Computed values

1. the reaction Mo((CH3)3CN)2(N(CH3)2)2* → Mo((CH3)3CN)2(CH3NCH2)(N(CH3)2)* + H* on Mo(110) precovered with 4.6 CN per nm², 1.75 nm² cell: r²SCAN+rVV10//rev-vdW-DF2 (remark: the same calculation in rev-vdW-DF2 missed its lab check on clean surfaces' barriers; the layer rearranges into a higher form than its reference, and a lower one may exist; the surface itself rearranges) reverse E_a relative to isolated adsorbed products 1.22 eV